Computed values

compound  space group  functional  volume [Å³ per atom]
LaAg5  F-43m  vdW-DF-cx  19.8